First-principles data

trigonal Bi2O3 (No. 164) was studied in GW (G0W0@PBE), where its calculated E_g^dir equals 2.015 eV. As measured, Bi2O3 (β, tetragonal, P-421c) has a band gap of 2.58 eV.
Within PBE+D3(BJ), rhombohedral CoNiO4 (No. 166) (uniaxially strained by -3% along [11-20]) is found to have a calculated energy gap of 0.00 eV.
cubic Sr2AlBiO6 (No. 225) was studied in r2SCAN+D3(BJ), where its electron band mass equals 0.22 m₀.
Within PBE+D4, InAl3N4 (P3m1) (at 2 GPa) is found to have a harmonic mean of the directional hole effective masses of 0.716 m₀.